First-principles data

1. amorphous-phase InGaZnO₄, O atom (bonded to 2 In and 1 Zn; to 2 In and 2 Zn without the defect; 2.66 Å from the defect) at an O vacancy (charge +2; the missing O was bonded to 3 In and 1 Ga; nearest metals In at 2.2 Å, Ga at 2.4 Å, In at 2.4 Å, In at 2.6 Å and Ga at 3.4 Å): r2SCAN meta-GGA (remark: such values missed their lab check; a learned potential made the glass) ¹⁷O C_Q 3.49 MHz, electric field gradient asymmetry parameter 0.46